Computed values

tetragonal CaRu2C2 [I4/mmm], (100) slab, 7.5 Å thick film
functional: r2SCAN+SOC
surface energy γ: 1.49 J/m^2

hexagonal TiMnGaC [P6_3mc], (10-10) slab, 10.2 Å thick film
functional: MACE-MPA-0 (machine-learned potential)
surface energy γ: 2.23 J/m^2

CoPtCu2 [I4/mmm], (100) surface, 3.6 Å film
functional: PET-OMat-S (machine-learned potential)
surface energy γ: 1.83 J/m^2

monoclinic VMoAs4 [Cm], (010) slab, 8.2 Å thick film
functional: r2SCAN
surface energy γ: 1.45 J/m^2

hexagonal CaLaPd4Ge2 [P-6m2], (11-20) slab, 10.9 Å thick film
functional: PET-OMat-S (machine-learned potential)
surface energy γ: 0.91 J/m^2

rhombohedral KAgF6 [R-3m], (11-20) slab, 11.5 Å thick film
functional: r2SCAN
surface energy γ: 0.11 J/m^2

orthorhombic Cs2PdS2 [Cmc2_1], (100) slab, 3.7 Å thick film
functional: r2SCAN
surface energy γ: 0.47 J/m^2

post-perovskite MgGeO3 [Cmcm], (110) surface, 10.8 Å film
functional: SevenNet-0 (machine-learned potential)
surface energy γ: 1.33 J/m^2

monoclinic Sr4RhPt [C2/c], (001) slab, 11.1 Å thick film
functional: WC
remark: doubtful: it includes the strain energy of another functional's geometry
surface energy γ: 0.85 J/m^2

cubic aluminium (Al) [P4_132], (001) slab, 5.2 Å thick film
functional: HSE06
remark: doubtful: it includes the strain energy of another functional's geometry
surface energy γ: 0.90 J/m^2
measured: Al (Fm-3m): mean surface energy = 1.1 J/m² (300 K, approximate)

monoclinic Y4CoPd [C2/c], (110) slab, 12.7 Å thick film
functional: HSE06
remark: doubtful: it includes the strain energy of another functional's geometry
surface energy γ: 0.86 J/m^2

tetragonal HgZn2Te3 [I-4m2], (100) slab, 8.8 Å thick film
functional: HSE06
surface energy γ: 0.21 J/m^2